DFT results

Within DFT-LDA, Mg4P2Se (P4/mmm) is found to have a calculated bandgap energy of 0.00 eV. Within GW (G0W0 from LDA), CaBr2 (P42/mnm) (at the lattice parameters of CaCl2) is found to have a calculated bandgap energy of 6.94 eV. Measurements on Al0.5In0.5N (alloy, wurtzite, P63mc) find an optical gap of 2.56 eV (film, sputtered on sapphire, degenerate n-type 10^20-10^21 cm-3, Burstein-Moss shifted). AlInN2 (P2/m) (P2/m order with 56% unlike pairs) was studied in PBE0@PBE, where its calculated bandgap energy equals 3.52 eV. Lu2CH2 (I-4m2) (on the lattice of Y2CH2) was studied in DFT (PBEsol), where its calculated bandgap energy equals 0.58 eV.